Compound & Symmetry & Theory & Remark & Enthalpy of formation [eV per atom] \\
\hline
MgCd2Zn2Te5 & Imm2 & r2SCAN+D3(BJ)-ATM+SOC & doubtful: it includes the strain energy of another functional's geometry & -0.62 \\